DFT results

[GGA-PBEsol] Mg₆S₅Se (P3m1), -2% biaxial strain in the (10-10) plane: hole mass (harmonic mean over directions) = 0.697 m_e, energy relative to the unstrained cell = 4.419 meV/atom, mean in-plane stress, positive in tension = -1.515 GPa
[rVV10] Sn₃MgO₄ (P4mm) (remark: doubtful): hole mass (harmonic mean over directions) = 1.017 m_e
[GGA-PBE] SnSi7C8 (R3m), -1% biaxial strain in the (0001) plane (remark: doubtful: the gap is so narrow that the bands may be inverted): hole mass (harmonic mean over directions) = 0.618 m_e
[TASK] KInS2 (R-3m): hole mass (harmonic mean over directions) = 0.755 m_e
[GGA-PBEsol] SnPbCs₂Br₆ (P4/m): hole mass (harmonic mean over directions) = 0.128 m_e
[PW91] Hf₂CaSrO₆ (P4/mmm), on the lattice of SrCaTi2O6: hole mass (harmonic mean over directions) = 0.530 m_e
[AM05] GeSi₃O₈ (Immm), +3% shear strain between [010] and [001]: hole mass (harmonic mean over directions) = 1.335 m_e
[r2SCAN meta-GGA] Ga2ScN3 (P63mc): hole mass (harmonic mean over directions) = 0.649 m_e
[GGA-PBE] AlIn₃Sc₂N₆ (Cm), -1.2% biaxial strain in the (001) plane: hole mass (harmonic mean over directions) = 0.546 m_e, energy relative to the unstrained cell = 3.610 meV/atom, mean in-plane stress, positive in tension = -4.036 GPa
[GGA-PBEsol] Li2O (Fm-3m): hole mass (harmonic mean over directions) = 1.300 m_e
[GGA-PBEsol] ZrHf₃Se₈ (P4̄2m) (remark: doubtful): hole mass (harmonic mean over directions) = 0.643 m_e
[GFN1-xTB (tight binding)] AlB5N6 (P-62m), -1.5% uniaxial strain along [1-100] (remark: doubtful): hole mass (harmonic mean over directions) = 1.274 m_e
[GGA-PBEsol] Zr₂PbBaS₆ (P4/mmm) (remark: doubtful): hole mass (harmonic mean over directions) = 0.648 m_e
[GGA-PBE] ZrSiC₂ (Pm) (remark: doubtful: the gap is so narrow that the bands may be inverted): hole mass (harmonic mean over directions) = 0.510 m_e
[GGA-PBE] AlGa₂P₂As (P3m1): hole mass (harmonic mean over directions) = 0.177 m_e, shear modulus (Hill average) = 46.44 GPa, Young's modulus (Hill average) = 115.0 GPa, elastic constant C11 = 143.2 GPa, elastic constant C12 = 42.30 GPa
[r2SCAN meta-GGA] Si₃Ge₃N₈ (Pm): hole mass (harmonic mean over directions) = 1.287 m_e